DFT results

When Ni on the Nb site in potassium triniobate [No. 63] is calculated with HSE, the trap level E_t − E_v (+2/+3) is 0.25 eV, the trap depth E_c − E_t (+2/+3) is 3.87 eV, the trap level E_t − E_v (+1/+2) is 0.67 eV, the trap depth E_c − E_t (+1/+2) is 3.45 eV, the trap level E_t − E_v (−1/+1) is 2.11 eV and the trap depth E_c − E_t (−1/+1) is 2.01 eV.

When N on the O site in ordered Ga0.25Al1.75O3 [No. 148] (site 18f at 0.0 0.16 0.25) is calculated with HSE, the PL band width W(300 K) for electron capture by the 0 state is 0.87 eV.

When the (11-20) gadolinium indate surface [No. 185] (top layer O, then 2 O, 3 In, 2 O, O and Gd6O6, from the bulk band edges) is calculated with r²SCAN, the E_vac − E_VBM is 5.89 eV.

When Te on the Sb site in Na2Sb4O7 [No. 15] (site 8f at 0.21 0.43 0.28) is calculated with DD-RSH-CAM, the trap level E_t − E_v (−1/+1) is 3.74 eV, the trap depth E_c − E_t (−1/+1) is 1.46 eV, the trap level E_t − E_v (−3/−1) is 3.79 eV and the trap depth E_c − E_t (−3/−1) is 1.41 eV.